Simulation summary

RPBE run on NiSi (MnP-type), (110) twin boundary, Ru on Si site, one solute per 0.68 nm² of boundary area (remark: not checked against measurements) finished: energy change on moving the solute from a substitutional site in bulk NiSi to the most stable segregation site = -1.14 eV